monoclinic Cu<sub>3</sub>Co<sub>2</sub>AlO<sub>6</sub> (C2/m) by r²SCAN+U → shear modulus G 78 GPa, elastic modulus (E) 206 GPa
K2NaAl3Sn15 (P1) by r²SCAN+rVV10 → shear modulus G 22 GPa, elastic modulus (E) 56 GPa
ScMnCo4Sn2 (I41/amd) by GGA-PBEsol → shear modulus G 84 GPa, elastic modulus (E) 216 GPa
orthorhombic CsRbInSb<sub>2</sub> (Pnma) by r²SCAN+rVV10 → shear modulus G 6 GPa, elastic modulus (E) 16 GPa
orthorhombic LiGaO<sub>2</sub> (P2<sub>1</sub>2<sub>1</sub>2<sub>1</sub>) by r²SCAN → shear modulus G 48 GPa, elastic modulus (E) 124 GPa
cubic Cd<sub>7</sub>In<sub>6</sub>Si<sub>4</sub>As<sub>16</sub> (I-43m) by r²SCAN+rVV10 → shear modulus G 27 GPa, elastic modulus (E) 70 GPa
Mg2PtAu (Fm-3m) by r²SCAN+rVV10 → shear modulus G 32 GPa, elastic modulus (E) 87 GPa
orthorhombic AlIr<sub>2</sub>O<sub>6</sub> (Pnnm) by r²SCAN → shear modulus G 117 GPa, elastic modulus (E) 306 GPa
orthorhombic CuSbSe (Pnma) by r²SCAN+rVV10 → shear modulus G 24 GPa, elastic modulus (E) 64 GPa
tetragonal Fe<sub>3</sub>Co<sub>2</sub>Ir<sub>3</sub> (P4/mmm) by r²SCAN → shear modulus G 124 GPa, elastic modulus (E) 320 GPa
hexagonal CoWTe<sub>4</sub> (P6<sub>3</sub>/mmc) by r²SCAN+rVV10 → shear modulus G 27 GPa, elastic modulus (E) 67 GPa
tetragonal CsBaSb (P4/nmm) by r²SCAN → shear modulus G 5 GPa, elastic modulus (E) 13 GPa
Fe2Se3S (Pmn21) by r²SCAN+rVV10 → shear modulus G 110 GPa, elastic modulus (E) 261 GPa
Th6AsS4 (C2/m) by r²SCAN → shear modulus G 41 GPa, elastic modulus (E) 107 GPa
NaSc2PS2 (R-3m, No. 166) by r²SCAN+rVV10 → shear modulus G 44 GPa, elastic modulus (E) 109 GPa
cubic ScZr<sub>6</sub>NbN<sub>8</sub> (Fm-3m) by GGA-PBEsol → shear modulus G 159 GPa, elastic modulus (E) 399 GPa
hexagonal VSe (P6<sub>3</sub>/mmc) by r²SCAN → shear modulus G 52 GPa, elastic modulus (E) 128 GPa
rhombohedral ordered Mg<sub>0.5</sub>Hg<sub>0.5</sub>O (R-3m) by r²SCAN+rVV10 → shear modulus G 27 GPa, elastic modulus (E) 76 GPa
trigonal BeB<sub>23</sub>As<sub>23</sub>Te (P3m1) by r²SCAN+rVV10 → shear modulus G 130 GPa, elastic modulus (E) 296 GPa
triclinic NbVO<sub>2</sub>Cl<sub>4</sub> (P1) by r²SCAN → shear modulus G 14 GPa, elastic modulus (E) 32 GPa
orthorhombic CaNbO<sub>2</sub>F (Pbcm) by r²SCAN → shear modulus G 71.1 GPa, elastic modulus (E) 181 GPa
triclinic Li<sub>2</sub>Mn<sub>5</sub>O<sub>10</sub> (P-1) by r²SCAN+U → shear modulus G 62 GPa, elastic modulus (E) 158 GPa
BiHfVO6 (P21212) by r²SCAN → shear modulus G 31 GPa, elastic modulus (E) 84 GPa
tetragonal Os<sub>5</sub>Al<sub>3</sub> (P4/mmm) by r²SCAN → shear modulus G 157 GPa, elastic modulus (E) 399 GPa